First-principles data

With ωB97M-V//r2SCAN+rVV10, we obtain for the reaction H* → H(g) (desorption of a radical) at a surface C atom at a step's edge on H-terminated 4H-SiC(0001) with bilayer steps (periodic surface cell, 2.62 nm²) (remark: not checked against measurements) a reaction energy for desorption of 4.68 eV.

With rev-vdW-DF2//r2SCAN+rVV10, we obtain for the reaction Cl* → Cl(g) (desorption of a radical) at a surface Al atom on otherwise H-covered AlN(0001)-2×2 with N adatoms (1.00 nm² cell) (remark: not checked against measurements) a reaction energy for desorption of 5.50 eV.